Formula, Case, Theory, "Change in supercell dipole along the outward surface normal, from the pre-reaction surface to the post-reaction surface free of gaseous products [e Å]"
"hydroxylated α-cristobalite SiO₂(101) (4.9 OH/nm², single silanols)", "etch step (*O)SiF3 + HCOOH(g) → *OH + SiF3(OCHO)(g) (HCOOH breaking the last Si-O back bond; once the site has reacted with 2 HF), computational cell spanning 1.63 nm² in the surface plane", r2SCAN+rVV10, 0.26